compound & system & theory & remark & result \\
\hline
a-SiO2 (4.1 OH/nm²) & reaction O-H* + MoCl5 → O-MoCl4* + HCl at a full inhibitor layer of benzoic acid (bound by PhCOOH + OH* → C7H5O2* + H2O; 3.4 per nm²), surface cell area 1.45 nm², p = 10 Pa & transition-state theory on r2SCAN+rVV10 & not checked against measurements; a higher saddle may lie on the way; one patch of a glass that a learned potential made; the slab has a lower form; with estimated vibrations & log10 of the net turnover frequency in s⁻¹ at 250 °C, neglecting competing reactions -23.3; log10 of the net turnover frequency in s⁻¹ at 400 °C, neglecting competing reactions -18.2; log10 of the net turnover frequency in s⁻¹ at 550 °C, neglecting competing reactions -15.0 \\
TiN (100), bare & reaction Mo(cht)(CO)3 → Mo(cht)(CO)2* + CO* (Mo(cht)(CO)3 = tricarbonyl(cycloheptatriene)molybdenum) at a full inhibitor layer of aniline (bound by aniline → C6H6N* + ½ H2; 4.5 per nm²), surface cell area 1.78 nm², p = 10 Pa & transition-state theory on rev-vdW-DF2//r2SCAN+rVV10 & not checked against measurements; from a constrained structure, not a true saddle; the final products' energy is unknown; the inhibitors move aside, over an unknown barrier; with estimated vibrations & log10 of the net turnover frequency in s⁻¹ at 150 °C, neglecting competing reactions -58.4; log10 of the net turnover frequency in s⁻¹ at 250 °C, neglecting competing reactions -47.9; log10 of the net turnover frequency in s⁻¹ at 350 °C, neglecting competing reactions -40.7 \\
bare amorphous HfO2 substrate & reaction C4H9S* → C4H8 + S* + H* at a full inhibitor layer of butanethiol (bound by BuSH → C4H9S* + H*; 0.8 per nm²), lateral cell area: 1.19 nm² & transition-state theory on optB88-vdW//r2SCAN+rVV10 & r2SCAN+rVV10 missed its lab check on layers' densities and losses; one patch of a glass that a learned potential made & log10 of the net turnover frequency in s⁻¹ at 150 °C, neglecting competing reactions -12.5; log10 of the net turnover frequency in s⁻¹ at 250 °C, neglecting competing reactions -7.6; log10 of the net turnover frequency in s⁻¹ at 350 °C, neglecting competing reactions -4.2; log10 of the net turnover frequency in s⁻¹ at 450 °C, neglecting competing reactions -1.8 \\